First-principles data

## SnSiMoO$_{6}$ in R3, rhombohedral
LDA results
magnetic moment per atom: 0.22 μB/atom

## AgInMn$_{2}$O$_{6}$ in C2/c, monoclinic
PBE+U results
unit-cell edge length a: 11.98 Å
lattice parameter b: 6.759 Å
unit-cell parameter c: 6.431 Å
cell angle beta (conventional cell): 105.4 deg

## CsCl-type ThBi, in the ThSb lattice
PBEsol+SOC results
density of states N(E) averaged over approximately E$_{F}$ ± 0.2 eV: 1.051 states/eV per atom
average electron speed at the Fermi level: 3.565 10⁵ m/s

## magnetite (Fe$_{3}$O$_{4}$)
AM05 results
computed electronic band gap: 0.00 eV